EtOH adsorbed on hydroxylated β-Ga2O3(010), with 5.8 terminal OH and 5.8 bridging OH per nm², coverage 0.73 per nm², intact by RPBE-D3//r²SCAN+rVV10 (remark: not checked against measurements) => adsorption energy E_ads (negative = exothermic) -0.83 eV
Ti(OEt)4 adsorbed on bare Cu(111), molecular adsorption, coverage 0.67 nm⁻² by r²SCAN+rVV10 (remark: this method missed its lab check; counts from the monomer, though the vapour can be largely dimers) => adsorption energy E_ads (negative = exothermic) -1.62 eV
InCl3 adsorbed on hydroxylated monoclinic ZrO2(-111), with 4.5 bridging OH per nm², coverage 0.75 per nm², intact by rev-vdW-DF2//r²SCAN+rVV10 (remark: not checked against measurements; counts from the monomer, though the vapour can be largely dimers; a bond of the surface opens) => adsorption energy E_ads (negative = exothermic) -2.59 eV
CF2/a-HfO2 (6.7 F nm⁻²), molecular adsorption, coverage 0.84 nm⁻² by ωB97M-V//r²SCAN+rVV10 (remark: not checked against measurements; one small patch, and a learned potential made the glass; the surface is metastable, as it has a lower form; at best metastable, as a reacted form is lower in r2SCAN+rVV10; a bond of the surface opens) => adsorption energy E_ads (negative = exothermic) -1.25 eV
SnEt4 adsorbed on α-cristobalite SiO2(101) with 4.9 single silanols per nm², molecular adsorption, coverage 0.61 nm⁻² by RPBE-D3//r²SCAN+rVV10 (remark: the same calculation in r2SCAN+rVV10 missed its lab check) => adsorption energy E_ads (negative = exothermic) -0.65 eV
adsorbed SiCl4 on a hydroxylated α-Al2O3(0001) slab with 5.1 terminal OH and 5.1 bridging OH per square nanometre, molecular adsorption, coverage 0.73 nm⁻² by ωB97M-V//r²SCAN+rVV10 (remark: not checked against measurements; at best metastable, as a reacted form is lower in r2SCAN+rVV10) => adsorption energy E_ads (negative = exothermic) -0.45 eV
ZnEt2 adsorbed on fluorinated bixbyite Y2O3(111), with 3.1 bridging F per nm², molecular adsorption, coverage 0.52 nm⁻² by HSE06-D3//r²SCAN+rVV10 (remark: not checked against measurements) => adsorption energy E_ads (negative = exothermic) -1.49 eV
Al(CH2CHCH2)I2 adsorbed on Al/Rh-terminated RhAl(110) by optB88-vdW//rev-vdW-DF2 (remark: the same calculation in rev-vdW-DF2 missed its lab check; some starts fell apart, so it may be short-lived) => E_ads (negative if bound) -3.42 eV, ΔE_form (ref. Al(s), CH4(g), HI(g), H2(g)) -2.22 eV
SiH2(NEt2)2 adsorbed on TiN(111), with a full layer of O in the places of the next N, and H on one O in three, molecular adsorption, coverage 0.62 nm⁻² by r²SCAN+rVV10 (remark: not checked against measurements; an idealized termination; at best metastable, as a reacted form is lower in r2SCAN+rVV10) => adsorption energy E_ads (negative = exothermic) -1.13 eV
Cl/monolayer MoSe2 (freestanding), at an adsorbate coverage of 0.66 per square nanometre by rev-vdW-DF2//r²SCAN+rVV10 (remark: not checked against measurements) => adsorption energy E_ads (negative = exothermic) -1.15 eV, adsorption energy with respect to 1/2 Cl2(g) 0.27 eV
SOCl2 on a suspended single layer of MoS2, molecular adsorption, coverage 0.72 nm⁻² by r²SCAN+rVV10 (remark: not checked against measurements) => adsorption energy E_ads (negative = exothermic) -0.36 eV
Al(CH3CH(CH2)CH3)2Cl on Al/Ir-terminated IrAl(110) by r²SCAN+rVV10//rev-vdW-DF2 (remark: the same calculation in rev-vdW-DF2 missed its lab check; an adsorbate has partly split) => E_ads (negative if bound) -2.62 eV, ΔE_form (ref. Al(s), CH4(g), HCl(g), H2(g)) 2.00 eV
H2O on an initially clean (110) surface of InP, molecular adsorption, coverage 0.68 nm⁻² by ωB97M-V//r²SCAN+rVV10 (remark: the same calculation in r2SCAN+rVV10 missed its lab check) => adsorption energy E_ads (negative = exothermic) -0.94 eV
HCl on the fully Si–H terminated Si(111) surface, molecular adsorption, coverage 0.87 nm⁻² by RPA+rSE@PBEsol//r²SCAN+rVV10 (remark: not checked against measurements) => adsorption energy E_ads (negative = exothermic) -0.11 eV
AlH3(N(CH3)3) on Al3Sc(111), mixed Al/Sc termination by RPBE//rev-vdW-DF2 (remark: the same calculation in rev-vdW-DF2 missed its lab check; some starts fell apart, so it may be short-lived) => E_ads (negative if bound) -0.69 eV, ΔE_form (ref. Al(s), CH4(g), NH3(g), H2(g)) 2.68 eV
PF3 adsorbed on Mo(110) precovered with 3.4 I per nm², 1.75 nm² cell by optB88-vdW//rev-vdW-DF2 (remark: the same calculation in rev-vdW-DF2 missed its lab check on clean surfaces) => E_ads (negative if bound) -1.64 eV